DFT results

crystal & space group & system & method & result & measured \\
\hline
Sn2GeSi & R3m & - & LDA & lowest optical phonon at the zone centre (negative if imaginary) 45.35 cm⁻¹ & - \\
ZnHg$_2$Se$_3$ & P3m1, trigonal & under 2 GPa pressure & Stillinger-Weber (force field) & lowest optical phonon at the zone centre (negative if imaginary) 39.39 cm⁻¹ & - \\
Zn$_3$Au$_4$Hf & P4/mmm, tetragonal & - & PET-OMAD-S (machine-learned potential) & lowest optical phonon at the zone centre (negative if imaginary) 23.04 cm⁻¹ & - \\
ZrBaO$_3$ & I4/mcm, tetragonal & +3% shear, axes [110] and [001] & r²SCAN & lowest optical phonon at the zone centre (negative if imaginary) 37.48 cm⁻¹; mean electronic relative permittivity 4.490; long-wavelength refractive index (mean over directions) 2.119 & unstrained ZrBaO3 (Pm-3m): electronic permittivity 4 \\
CuCo$_2$Hf & P4/mmm, tetragonal & - & PBEsol & lowest optical phonon at the zone centre (negative if imaginary) 145.1 cm⁻¹ & - \\
MoTiSi$_2$C$_4$ & P3m1, trigonal & under 12 GPa pressure & HSE06 & lowest optical phonon at the zone centre (negative if imaginary) 104.6 cm⁻¹ & - \\
CaMg5P4 & P-3m1 & +2.4% biaxial strain in the (0001) plane & HSE06 & lowest optical phonon at the zone centre (negative if imaginary) 85.13 cm⁻¹ & - \\
ordered InBr$_2$I$_{0.5}$Cl$_{0.5}$ & Cm, monoclinic & - & HSE06+D3 & lowest optical phonon at the zone centre (negative if imaginary) 49.74 cm⁻¹ & - \\